Computed values

[DFT (PBEsol)] PtCuAsS2 in Cmc2_1, fixed PtCuPS2 cell: mean nearest-neighbor separation = 2.238 Å, ⟨dNN⟩ (As site, 4-fold coordination) = 2.372 Å
[DFT (r2SCAN)] BaO2 in C2/m (remark: doubtful: two programs disagree under PBEsol): mean nearest-neighbor separation = 1.889 Å, lattice parameter c = 3.809 Å
[DFT (PBEsol)] Pd6Ge2Si in P-62m, fixed Ni6Ge2Si cell: mean nearest-neighbor separation = 2.344 Å, average first-shell bond length around the Pd site = 2.526 Å
[DFT (r2SCAN)] MnSi2 in P6422, on the lattice of VSi2: mean nearest-neighbor separation = 2.479 Å, ⟨dNN⟩ (Mn site, 10-fold coordination) = 2.562 Å
[DFT (r2SCAN)] YHfCu2 in P4/mmm, on the lattice of YHfZn2: mean nearest-neighbor separation = 2.872 Å, ⟨dNN⟩ (Cu site, 13-fold coordination) = 3.085 Å
[DFT (PBEsol)] VC in Cmcm, fixed VB cell: mean nearest-neighbor separation = 2.030 Å, ⟨dNN⟩ (C site, 2-fold coordination) = 2.073 Å
[DFT (r2SCAN)] CuSn2Sb in R3m, fixed AuSn2Sb cell: mean nearest-neighbor separation = 2.780 Å, ⟨dNN⟩ (Cu site, 6-fold coordination) = 2.741 Å
[DFT (PBEsol)] Ga5Al2SbAs6 in R3m, +3% uniaxial strain along [11-20], other dimensions held: mean nearest-neighbor separation = 2.476 Å, shortest Sb–neighbor distance in the first coordination shell = 2.578 Å, largest Sb–ligand distance in the first coordination shell = 2.654 Å
[DFT (r2SCAN)] CaRhAl4Si2 in P4/mmm, fixed SrRhAl4Si2 cell: mean nearest-neighbor separation = 2.565 Å, ⟨dNN⟩ (Ca site, 16-fold coordination) = 3.338 Å
[DFT (r2SCAN)] GeHf2SiSb2 in P-4m2, on the lattice of GeNb2SiSb2: mean nearest-neighbor separation = 2.738 Å, ⟨dNN⟩ (Hf site, 9-fold coordination) = 2.824 Å
[DFT (r2SCAN)] HfSnO4 in C2/c, +1.5% biaxial strain in (100), no Poisson relaxation: mean nearest-neighbor separation = 2.041 Å, shortest O–neighbor distance in the first coordination shell = 2.012 Å, largest O–ligand distance in the first coordination shell = 2.231 Å
[DFT (r2SCAN)] geikielite (MgTiO3) in R-3, +3% biaxial strain in (11-20), no Poisson relaxation: mean nearest-neighbor separation = 1.916 Å, shortest O–neighbor distance in the first coordination shell = 1.866 Å, largest O–ligand distance in the first coordination shell = 2.234 Å